DFT results

GeSe in the amorphous state, one Ar atom, at one cell's bottleneck, in a ring of 7 Ge and 6 Se atoms, centred 2.15 Å from the nearest atom of the undisturbed glass, closest contact Ar to Ge 2.80 Å; transition-state theory on r2SCAN+rVV10 (remark: not checked against measurements; a learned potential made the glass; bonds of the glass change; uncertain by an order of magnitude or more; a real film may be far more permeable); log10 of that cell's dilute-gas permeability in mol/(m s Pa) at 25 °C: -56.3; log10 of that cell's dilute-gas permeability in mol/(m s Pa) at 200 °C: -40.7; log10 of that cell's dilute-gas permeability in mol/(m s Pa) at 400 °C: -32.7
TiSi2O6 in the amorphous state, one CO2 molecule, at one cell's bottleneck, in a ring of 7 Si and 7 O atoms, centred 1.74 Å from the nearest atom of the undisturbed glass, closest contact C to O 2.56 Å; transition-state theory on r2SCAN+rVV10 (remark: not checked against measurements; a learned potential made the glass; may hold only below about 10^3 Pa; for the intact gas, which may also react with the glass; uncertain by an order of magnitude or more; a real film may be far more permeable); log10 of that cell's dilute-gas permeability in mol/(m s Pa) at 25 °C: -30.7